Q: What does PBEsol give for neutral Cu on the Al site (CuAl) (site 1 of 5) in TiCuAl5 in R3m, no. 160 (28-atom cell, from the pure elements)?
A: The defect formation energy is -0.02 eV.

Q: What does LDA give for neutral Zn on the Cu site (ZnCu) (site 3 of 3) in AgCu3Zn4 in P4/mmm, no. 123 (32-atom cell, from the pure elements) (remark: doubtful: it includes the strain energy of another functional's geometry)?
A: The defect formation energy is 0.07 eV.